{"formula": "LaAuAs", "sg": "P3m1", "case": "(11-20) surface, 8.8 Å film", "xc": "MS-PBEl", "vacuum work function [eV]": 3.97}